Calculated properties

According to AM05, a substitutional Sb impurity at the Se site (Sb_Se) in Cs2SeF2Cl4 [I4/mmm] (1/4 substitution) has a net spin magnetisation per cell of 1 μ_B and a maximum local spin moment of 0.228 μ_B. At the r2SCAN+rVV10 level, the (0001) facet of IrAl3 [P63/mmc] (3.9 Å slab) shows a calculated bandgap of 0.0 eV. According to r2SCAN+D3(BJ)-ATM, a sheet of HfSn2S3Se3 [R3] (2 layers) (remark: doubtful) has an ionization potential (IP) of 6.3 eV. According to r²SCAN, the (11-20) facet of LaIrGe [P63/mmc] (8.5 Å slab) has a DOS near EF (about ±0.2 eV) of 0.553 states/eV per atom.